Simulation summary

rhombohedral Ge<sub>3</sub>Si<sub>3</sub>N<sub>8</sub> in R-3m, neutral antisite Ge on the Si sublattice (4-fold site), simulation box of 28 atoms by PBE0@PBE → theoretical max. energy gap near E<sub>F</sub> 3.704 eV, theoretical HOMO-LUMO energy gap ΔE<sub>HL</sub> 3.704 eV
In4Te3 in R-3m, (10-11) surface, 11.1 Å film by PBEsol → electron work function 4.23 eV
RuPd2NiGe2 in P-4m2 by PBEsol → unit-cell edge length a 3.634 Å, unit cell dimension c 6.413 Å
CsTaTe3 in No. 194, (10-10) surface, 20.7 Å thin film by r2SCAN → electron work function 3.84 eV
rhombohedral GeSb<sub>2</sub>SeTe<sub>3</sub> in R3m, two-dimensional crystal, layer count 1 by rev-vdW-DF2 (remark: doubtful) → ionisation energy 5.25 eV
orthorhombic Nb<sub>4</sub>ZnAg<sub>2</sub>Al<sub>6</sub>Si<sub>3</sub> in Pmm2 by PET-OMat-S (machine-learned potential) → compression modulus 128 GPa
RbC<sub>2</sub>N<sub>3</sub>, (100) surface slab, around 9 angstroms thick, outermost nitrogen swapped out for arsenic by LDA → theoretical E<sub>g</sub> (direct) 2.491 eV
trigonal In<sub>2</sub>NP in P3m1, (11-20) face, slab thickness = 3.9 Å by PBE+D3 → ionisation energy 5.45 eV
rhombohedral Tl<sub>3</sub>AsSe<sub>3</sub> in R3m, (11-20) face, slab thickness = 9.7 Å by PBEsol → CBM depth below vacuum 3.63 eV
trigonal ScInAl<sub>2</sub>N<sub>4</sub> in P3m1 by r2SCAN → theoretical E<sub>g</sub> (direct) 1.982 eV
wurtzite CdO, (10-10) face, slab thickness = 12.6 Å by PBEsol → ionisation energy 5.68 eV
2H-AlN, (10-10) face, slab thickness = 8.1 Å by HSE06@PBE → CBM depth below vacuum 2.81 eV [measured: AlN (wurtzite, P63mc): electron affinity = 1.9 eV (298 K)]
(010) InGaAl2P4 surface in Cm, No. 8, 4.0 Å thin film by PBE → CBM depth below vacuum 3.69 eV
rhombohedral Au<sub>4</sub>Cu in R-3m, (10-11) face, slab thickness = 7.6 Å by PBEsol (remark: doubtful: it includes the strain energy of another functional's geometry) → surface energy per unit area 1.50 J m⁻² [measured: Cu0.2Au0.8 (alloy): mean surface energy = 1.14 J/m² (1123 K)]
ZrPtP2F2 in Pm, sheet, 2 layers by PBE+D3(BJ) (remark: doubtful) → average layer spacing d<sub>avg</sub> 6.596 Å
tetragonal scheelite BiVO4 in I41/a, Mg substituting for Bi, 1 in 4 by PBEsol → unit-cell edge length a 5.039 Å, unit cell dimension c 11.26 Å, mean dopant–neighbour distance over the 8 closest atoms 2.331 Å, volume change per atom -5.368 %